1. Mo2S3Se (R3m), P substituting for Se (site 1 of 2), 1 in 6: DFT (LDA) (remark: doubtful) total spin moment m$_s$ of the cell 0.000 Bohr magnetons, highest spin magnetic moment among all atomic sites 0.000 Bohr magnetons
2. AuRbCsCl(11$\bar{2}$0) (R3m), 7.2 Å thick film: GW (G0W0@PBE) (remark: doubtful) computed band-gap energy 5.4 eV
3. CsMgTlTe2 (C2/m), (010) surface, 9.4 Å film: AM05 (remark: doubtful: it includes the strain energy of another functional's geometry) surface energy γ 0.2 J/m²
4. Ti$_2$OF$_5$ (Imm2), S substitutional on O (S$_\text{O}$), substituted fraction x = 1/4: DFT-PBEsol DOS within ~0.4 eV of E$_F$ 0.442 states/eV per atom, spin polarization near E$_F$ 55.07 %, total spin moment m$_s$ of the cell 3.925 Bohr magnetons, highest spin magnetic moment among all atomic sites 0.418 Bohr magnetons
5. CoHfAs(001) (Pnma), 10.7 Å thick film: DFT-PBEsol surface energy γ 2.5 J/m²
6. MnPdAl2 (P4/mmm), (110) surface, 8.0 Å film: TM magnetic moment per atom 0.7 Bohr magnetons per atom
7. AgAu (Imma): MACE-MPA-0 (machine-learned potential) formation enthalpy -0.1 eV per atom [measured: Ag0.5Au0.5 (alloy, Fm-3m): formation enthalpy -0.95 kcal/mol, or -0.0412 eV/atom (solid solution)]
8. Al$_4$Ni$_2$RhIr(110) (P4/mmm), 6.2 Å thick film: DFT-r2SCAN average distance from each atom to its closest neighbor 2.484 Å, distance between the top and bottom atomic planes of the slab 4.404 Å, shortest interatomic contact 2.397 Å
9. Nb$_4$Hf$_3$C$_2$N$_5$ (P1), P substitutional on N (P$_\text{N}$) (site 3 of 5), substituted fraction x = 1/10: DFT-PBEsol (remark: doubtful: two programs disagree under PBEsol) substitutional energy 3.4 eV
10. Ni6Ga8Al (R-3), (10-11) surface, 11.1 Å film: DFT-r2SCAN surface energy γ 1.8 J/m²
11. Cu$_2$HfSc$_3$ (P4mm): DFT-r2SCAN cell volume per atom 19 A^3/atom
12. GaIn$_2$PSb$_2$(11$\bar{2}$0) (P3m1), 6.5 Å thick film: DFT-HSE06 EA 4.3 eV